Computed values

Calculations on an O atom (bonded to 1 In, 2 Ga and 1 Zn; 3.55 Å from the defect) at interstitial H (charge -1; as H on metal; nearest metals Zn at 1.7 Å, Ga at 1.8 Å, Zn at 2.7 Å, Ga at 2.9 Å and Zn at 3.0 Å) in am-InGaZnO4 with r2SCAN (remark: such values missed their lab check; a learned potential made the glass; usually not the lowest form at this charge) yield a quadrupole coupling C_Q of ¹⁷O of 1.02 MHz and a field-gradient asymmetry η of 0.53.